[PBEsol] InCo4Fe3 (Pmmm, no. 47): magnetic moment = 1.79 μB per atom